Computed values

According to DFT (PBEsol), Cl replacing Co at the Σ11 (113)[1-10] STGB in fluorite-structure CoSi<sub>2</sub> (areal solute density 1/0.94 nm⁻²) (remark: not checked against measurements; the solute relaxes over 1 Å off that site) has an impurity segregation energy at the most favourable site with respect to a substitutional lattice site in bulk CoSi<sub>2</sub> (negative = exothermic) of -0.82 eV.